DFT-r2SCAN gives Cd4SnBi4 (I-4, no. 82) an E_form of 0.1 eV/atom.

DFT-HSE06 gives Y2O2Te (I4/mmm) an E_form of -3.1 eV/atom.